Calculated properties

According to SevenNet-0 (machine-learned potential), P<sub>In</sub><sup>0</sup> in In<sub>2</sub>PAs (P-4m2, no. 115) (32-atom cell, from the pure elements) has a ΔE<sub>f</sub> of 1.12 eV.
At the PBE level, a neutral F interstitial in ilmenite-type ZnGeO3 (R-3) (40-atom cell, from the pure elements) (remark: doubtful: it includes the strain energy of another functional's geometry) shows a ΔE<sub>f</sub> of 2.21 eV.
At the PET-OMat-S+D3(BJ) (machine-learned potential) level, V<sub>Si</sub><sup>0</sup> in jadeite (NaAlSi<sub>2</sub>O<sub>6</sub>) (40-atom cell, from the pure elements) shows a ΔE<sub>f</sub> of 15.01 eV.
At the PBE level, V<sub>Li</sub><sup>0</sup> (11-fold site) in Li<sub>2</sub>Si (R-3m, no. 166) (24-atom cell, Si-rich) (remark: doubtful: it includes the strain energy of another functional's geometry) shows a ΔE<sub>f</sub> of 0.80 eV.
At the PBE+D3(BJ) level, a neutral S interstitial in WMoS3Te (P3m1) (36-atom cell, from the pure elements) (remark: doubtful: the cells may differ in a second way, such as a distortion that only some of them made, so their differences needn't come from the stated change) shows a ΔE<sub>f</sub> of 1.88 eV.
According to r²SCAN, a neutral Hf vacancy in HfNb2TiSi4 (R3m) (32-atom cell, from the pure elements) has a ΔE<sub>f</sub> of 3.48 eV.
According to optB88-vdW, a neutral H vacancy in fluorite-type LuH2 (Fm-3m) (24-atom cell, H-rich) has a ΔE<sub>f</sub> of 1.46 eV.
According to SevenNet-l3i5 (machine-learned potential), V<sub>N</sub><sup>0</sup> (site 5 of 5) in YSc<sub>3</sub>AlN<sub>5</sub> (R3m, no. 160) (30-atom cell, from the pure elements) has a ΔE<sub>f</sub> of 3.34 eV.
According to PET-OMat-S (machine-learned potential), V<sub>W</sub><sup>0</sup> (site 2 of 2) in TaW<sub>2</sub>MoS<sub>8</sub> (P3m1, no. 156) (36-atom cell, from the pure elements) (remark: doubtful: it includes the strain energy of another functional's geometry) has a ΔE<sub>f</sub> of 5.73 eV.
At the PET-OMat-S (machine-learned potential) level, a neutral Sn vacancy in Si2GeSn (P3m1) (36-atom cell, from the pure elements) shows a ΔE<sub>f</sub> of 2.73 eV.
According to PET-OMAD-S (machine-learned potential), Al<sub>Ta</sub><sup>0</sup> in TiTa<sub>2</sub>NbAl<sub>12</sub> (Pmmm, no. 47) (32-atom cell, from the pure elements) has a ΔE<sub>f</sub> of 1.85 eV.
At the PET-OMat-S (machine-learned potential) level, V<sub>Si</sub><sup>0</sup> (site 2 of 2) in GeSi<sub>5</sub>N<sub>8</sub> (I-4, no. 82) (28-atom cell, from the pure elements) shows a ΔE<sub>f</sub> of 9.72 eV.